compound & space group & theory & remark & CrRh–CrIr mixing energy (P4/mmm endmembers as reference) [meV per atom] \\
\hline
Cr$_{4}$Ir$_{3}$Rh & I4/mmm & LDA & doubtful: the cell and its end members may not have kept one structure & -3.669 \\
Cr$_{2}$IrRh & P4/mmm & PBEsol & doubtful: the cell and its end members may not have kept one structure & -4.945 \\